First-principles data

1. amorphous SiO2 surface with 4.1 OH nm⁻², etch step (*O)3Si(OH) + HF(g) + NH3(g) → (*O)2SiF(OH) + *OH + NH3(g) (HF breaking the Si-O back bond, with NH3 as the proton's relay), at one SiO₄ unit with initial-state Si–O distances of 1.60, 1.63, 1.64 and 1.64 Å, lateral cell area 1.45 nm²: ωB97M-V//r²SCAN+rVV10 with a CCSD(T) cluster correction (remark: r2SCAN+rVV10 missed its lab check on barriers; a higher saddle may lie on the way; one patch of a glass that a learned potential made; one site of one small amorphous model; the saddle covers only a later part of the step; the surface is metastable, as it has a lower form) E_a from the adsorbed state 0.78 eV, transition-state energy relative to the separated reactants -0.77 eV
2. Cl-terminated Ge(100)-(2×1), one Cl per dimer atom, etch step (*Ge)2(*GeCl)GeCl → the surface without it + GeCl2(g) (GeCl2 leaving, with its neighbour's Cl), simulation cell with a 1.28 nm² cross-section parallel to the surface: HSE06-D3(BJ)//r²SCAN+rVV10 (remark: r2SCAN+rVV10 missed its lab check on barriers; a lower path may exist; for the first to leave a perfect terrace; the products lie above the transition state; the saddle covers only part of the step) activation barrier 2.86 eV, overall barrier including desorption (largest rise from any state to a later one) 3.90 eV
3. Si(110) surface with each topmost Si atom bonded to one H atom, etch step (*Si)(*SiH)2SiH + H2(g) → (*Si)(*SiH)SiH2 + *SiH2 (H2 breaking the Si-Si chain bond), computational cell spanning 1.25 nm² in the surface plane: r²SCAN+rVV10 (remark: this method missed its lab check on barriers) E_a (from the adsorbed state) 2.88 eV, transition-state energy relative to the separated reactants 2.85 eV, reverse barrier 2.03 eV
4. GaN(10-10) surface with one NH2 on every surface Ga atom and one H on every surface N atom, etch step *NH + HCl(g) → Cl (on 1 Ga) + *NH-H (HCl splitting its H-Cl bond), computational cell spanning 0.99 nm² in the surface plane: HSE06-D3(BJ)//r²SCAN+rVV10 (remark: not checked against measurements; a barrierless path may exist; a higher saddle may lie on the way; the saddle covers only a later part of the step) activation energy E_a referenced to the path's starting point 0.38 eV, transition-state energy relative to the separated reactants 1.06 eV, overall reaction barrier, taken as the greatest climb from any state to one after it 1.06 eV
5. Si0.5Ge0.5(100)-(2×1), with one F on each dimer atom, etch step F2(g) → F (on its neighbour Si and a further Si) + F (on its neighbour Si), with the surface's Si-Si parted (the first reaction of F2 near the Ge-Si dimer bond of (*Si)2(*SiF)GeF), at a site where one Ge atom starts bonded to F at 1.74, Si at 2.40, Si at 2.41, Si at 2.46 Å, 1.22 nm² cell: r²SCAN+rVV10 (remark: this method missed its lab check on barriers; another bond may react more easily; one random arrangement of the alloy; the saddle may be that of another motion) E_a from the adsorbed state 0.04 eV, transition-state energy relative to the separated reactants -0.17 eV, reverse barrier 6.21 eV, overall activation barrier (maximum energy increase from any state to a subsequent one) 0.04 eV
6. amorphous Al2O3 with 7.2 OH per nm², reaction O-H* + SiH3Cl → O-SiH3* + HCl, 1.11 nm² cell: HSE06-D3(BJ)//r²SCAN+rVV10 (remark: r2SCAN+rVV10 missed its lab check on barriers; a higher saddle may lie on the way; includes a surface proton's move; one patch of a glass that a learned potential made; other bonds change too; the saddle may be that of another motion; the slab has a lower form) activation barrier relative to the adsorbed state 0.71 eV
7. clean Si(001)-2×1, with one Sb atom in the nearest like top site that isn't bonded to the site, reaction SiH2Cl2(g) → SiHCl2* + H* (dissociative adsorption) at the two atoms of one dimer (bare Si and bare Si), 2.36 nm² cell: HSE06-D3(BJ)//r²SCAN+rVV10 (remark: r2SCAN+rVV10 missed its lab check on barriers) E_a from the adsorbed state 0.20 eV, transition-state energy relative to the separated reactants -0.39 eV, reverse barrier 2.19 eV, effective energy barrier (largest climb from any state to any later state on the path) 0.20 eV
8. a-Si3N4 with 4.3 NH2/nm² and 4.3 NH/nm², reaction NH2* + pyrrole → NC4H4* + NH3, cell footprint 1.16 nm²: HSE06-D3(BJ)//r²SCAN+rVV10 (remark: r2SCAN+rVV10 missed its lab check on barriers; its edge-sharing tetrahedra may be unusually reactive; one patch of a glass that a learned potential made; the slab has a lower form) activation barrier relative to the adsorbed state 1.65 eV, transition-state energy relative to the separated reactants 0.79 eV
9. bare (101) surface of anatase TiO2, reaction MoO2Cl2 → MoO2Cl* + Cl* (dissociative adsorption), cell cross-section 1.16 nm² parallel to the surface: RPBE//r²SCAN+rVV10 (remark: r2SCAN+rVV10 missed its lab check on barriers; a lower path may exist) E_a from the adsorbed state 0.19 eV, transition-state energy relative to the separated reactants 0.38 eV, reverse barrier 0.43 eV, effective energy barrier (largest climb from any state to any later state on the path) 0.38 eV
10. bare TiN(100), reaction C6H18NSi2* + H2 → SiMe3(NHSiMe3) + H* at a full inhibitor layer of hexamethyldisilazane (bound by SiMe3(NHSiMe3) → Si2C6H18N* + ½ H2; 1.7 per nm²), 1.78 nm² cell: rev-vdW-DF2//r²SCAN+rVV10 (remark: r2SCAN+rVV10 missed its lab check on layers' densities and losses) activation barrier relative to the adsorbed state 0.47 eV, transition-state energy relative to the separated reactants 0.42 eV, energy of the adsorbed products relative to the separated reactants -0.04 eV, net reaction energy with reactants and products at infinite separation 1.26 eV, energy cost of desorbing the volatile by-product 1.30 eV
11. bare Pt(111) slab, reaction Hacac → C5H7O2* + H* (by C-H scission, with further changes of bonds; Hacac = acetylacetone (enol)), cell footprint 1.07 nm²: r²SCAN+rVV10 (remark: this method missed its lab check on barriers; its electronic state is in doubt) activation barrier relative to the adsorbed state 0.80 eV, transition-state energy relative to the separated reactants -0.72 eV
12. bare Cu(111) slab, reaction RuO4 → RuO4* (between the inhibitors) at a full inhibitor layer of 1-hexyne (bound by BuCCH → C6H9* + ½ H2; 6.1 per nm²), cell footprint 1.48 nm²: rev-vdW-DF2//r²SCAN+rVV10 (remark: not checked against measurements; the adsorbed precursor is ionized, so this holds only at about one per cell; the inhibitors move aside, over an unknown barrier; the top may be a constrained point on the way into the layer) activation barrier relative to the adsorbed state 1.45 eV